Compound	Symmetry	Case	Functional	Calculated band gap [eV]
GaBP2	P3m1	(11-20) surface, 5.2 Å film	HSE06	0.66